Calculated properties

crystal & case & functional & remark & Bader charge of C (ground state) [e] & Bader charge of C (with the core hole, counting its charge) [e] & adsorbate's gain of Bader electrons with the core hole (which overstates the charge transfer) \\
\hline
clean Al(111) & C atom (in C3H9Pt; bonded to 3 H and Pt; C-Pt 2.20 Å) of reacted Pt(MeCp)Me3 (split into C3H9Pt (on Al) and C6H7 (on Al)), surface concentration Γ = 0.91 nm⁻² & r2SCAN on r2SCAN+rVV10 geometries & other products may be lower & -0.37 & -1.20 & 0.57 \\